Calculated properties

Task: estimate the PET-OMat-S (machine-learned potential) result for CdSe (Fm-3m) ((001) in-plane biaxial strain of +1%).
Answer: wavenumber of the lowest-lying optical phonon at the Brillouin zone centre (negative if imaginary) 61.40 1/cm

Q: What does DFT (r2SCAN) give for Zn2TeSe (Cm) ((001) plane strained biaxially by +2.4%, remaining dimensions unchanged)?
A: The wavenumber of the lowest-lying optical phonon at the Brillouin zone centre (negative if imaginary) is 41.72 1/cm.

Q: What does r2SCAN+rVV10 give for HgF2 (P3m1)?
A: The wavenumber of the lowest-lying optical phonon at the Brillouin zone centre (negative if imaginary) is 35.59 1/cm.

Q: What does DFT (PBEsol) give for Pb6S5Se (C2/m)?
A: The wavenumber of the lowest-lying optical phonon at the Brillouin zone centre (negative if imaginary) is 45.55 1/cm, the lattice thermal conductivity at 300 K, averaged over x, y and z is 1.524 W/(m K) and the directionally averaged lattice thermal conductivity at 300 K without isotope scattering is 1.525 W/(m K).

Task: estimate the DFT-LDA result for CaAg2Se2 (P-3m1).
Answer: wavenumber of the lowest-lying optical phonon at the Brillouin zone centre (negative if imaginary) 68.12 1/cm

Task: estimate the DFT (PBEsol) result for LuZr4 (I4/m).
Answer: wavenumber of the lowest-lying optical phonon at the Brillouin zone centre (negative if imaginary) 93.86 1/cm, phonon contribution to the basal-plane electrical resistivity at 300 K 56.09 μΩ·cm, c-axis ρe-ph at 300 K 57.89 μΩ·cm, λe-ph 1.155 and electron MFP at 300 K 1.661 nm

Q: What does hybrid DFT (HSE06) give for YTiSi (P4/nmm)?
A: The wavenumber of the lowest-lying optical phonon at the Brillouin zone centre (negative if imaginary) is 137.0 1/cm.

Task: estimate the hybrid DFT (HSE06) result for Lu2PdAg (P4/mmm).
Answer: wavenumber of the lowest-lying optical phonon at the Brillouin zone centre (negative if imaginary) 67.31 1/cm

Task: estimate the r2SCAN+rVV10 result for ZrPtS3Se (Cm).
Answer: wavenumber of the lowest-lying optical phonon at the Brillouin zone centre (negative if imaginary) 90.03 1/cm

Q: What does PET-OMAD-S (machine-learned potential) give for W5Mo4 (I4/mmm)?
A: The wavenumber of the lowest-lying optical phonon at the Brillouin zone centre (negative if imaginary) is 117.6 1/cm.

Q: What does DFT (PBEsol) give for InAlN2 (P3m1) (under uniaxial strain of +0.8% in the [1-100] direction)?
A: The wavenumber of the lowest-lying optical phonon at the Brillouin zone centre (negative if imaginary) is 142.6 1/cm, the lattice thermal conductivity at 300 K, averaged over x, y and z is 85.94 W/(m K), the κph(300 K) perpendicular to the c axis is 94.22 W/(m K), the lattice thermal conductivity κL along c at 300 K is 69.38 W/(m K) and the directionally averaged lattice thermal conductivity at 300 K without isotope scattering is 86.83 W/(m K).

Q: What does DFT (PBEsol) give for Ca2Co4B4ON (Cmmm) (under uniaxial strain of +2.4% in the [100] direction)?
A: The wavenumber of the lowest-lying optical phonon at the Brillouin zone centre (negative if imaginary) is 165.3 1/cm.

Task: estimate the DFT (PBEsol) result for In4PNSb2 (Amm2).
Answer: wavenumber of the lowest-lying optical phonon at the Brillouin zone centre (negative if imaginary) 30.02 1/cm

Task: estimate the DFT (r2SCAN) result for In3AlSb2As2 (C2) (at 0.5 GPa).
Answer: wavenumber of the lowest-lying optical phonon at the Brillouin zone centre (negative if imaginary) 51.07 1/cm

Task: estimate the DFT (PBEsol) result for RbGdIn2I6 (R3).
Answer: wavenumber of the lowest-lying optical phonon at the Brillouin zone centre (negative if imaginary) 23.61 1/cm

Task: estimate the WC result for MgH2CdO2Cl2 (P3m1).
Answer: wavenumber of the lowest-lying optical phonon at the Brillouin zone centre (negative if imaginary) 40.80 1/cm

Task: estimate the DFT (r2SCAN) result for BaMg2Sb2O8 (R-3).
Answer: wavenumber of the lowest-lying optical phonon at the Brillouin zone centre (negative if imaginary) 57.40 1/cm

Task: estimate the DFT (PBEsol) result for NaSr2CsCl6 (R3).
Answer: wavenumber of the lowest-lying optical phonon at the Brillouin zone centre (negative if imaginary) 37.31 1/cm, ε∞ (isotropic average) 2.612, polarization-averaged long-wavelength refractive index 1.616 and Δn (ne − no) -0.007

Q: What does GAM give for stannite Cu2CdSnTe4 (under uniaxial strain of +2.25% in the [100] direction)?
A: The wavenumber of the lowest-lying optical phonon at the Brillouin zone centre (negative if imaginary) is 43.35 1/cm.

Task: estimate the GFN1-xTB (tight binding) result for Si2CGe (Fmm2).
Answer: wavenumber of the lowest-lying optical phonon at the Brillouin zone centre (negative if imaginary) 132.5 1/cm

Task: estimate the r2SCAN+D4 result for Rb2CdF2Cl2 (I4/mmm) (at a pressure of 6 GPa).
Answer: wavenumber of the lowest-lying optical phonon at the Brillouin zone centre (negative if imaginary) 63.03 1/cm, ε∞ (isotropic average) 2.688, polarization-averaged long-wavelength refractive index 1.639 and Δn (ne − no) 0.061

Task: estimate the DFT (r2SCAN) result for AgZn2GaSe4 (I-42m) (under uniaxial strain of -1.2% in the [110] direction).
Answer: wavenumber of the lowest-lying optical phonon at the Brillouin zone centre (negative if imaginary) 45.62 1/cm

Q: What does DFT (PBEsol) give for rock-salt InSe ((001) plane strained biaxially by +2.25%, remaining dimensions unchanged)?
A: The wavenumber of the lowest-lying optical phonon at the Brillouin zone centre (negative if imaginary) is 73.31 1/cm.

Task: estimate the PET-MAD-S 1.6+D3(BJ) (machine-learned potential) result for BiSAt (P21/m) (remark: doubtful: it relaxed to a cell whose proportions differ from the given one's by over 8%).
Answer: wavenumber of the lowest-lying optical phonon at the Brillouin zone centre (negative if imaginary) 37.55 1/cm